1. Zr3TaB6 (Amm2): PBE enthalpy of formation -0.9 eV/atom
2. Na3Pd6Tl2 (Pmm2): r²SCAN ρ 7.19 g/cm³, decomposition energy ΔEd (compound minus competing phases) 105 meV/atom, DOS(EF) 0.32 per eV per atom